DFT results

With r²SCAN, we obtain for a (0 1 0) slab of monoclinic Ca3Pd4Sn2 in C2/m (thickness t = 9.0 Å) a work function of 3.92 eV.